DFT results

## Co2VSi3 (space group R3m), Ni substituting for Co (Ni_Co) (next to 7 Si and 1 V), 1/8 substitution
r2SCAN results
lattice constant a: 3.751 Å
lattice constant c: 19.02 Å
mean distance from the doped site to its 8 nearest neighbours: 2.356 Å
change in volume per atom: 0.196 %

## ScOI (scandium oxyiodide), isolated sheet
PBEsol results
ionization potential: 5.7 eV

## Pt2YB (space group P3212), Ni substituting for Pt (Ni_Pt), 1/18 substitution
HSE06 results
substitution energy: 1.3 eV

## PdK2F3Cl (space group Amm2), In substituting for Pd (In_Pd), 1/4 substitution
HSE06 results
substitution energy: -1.7 eV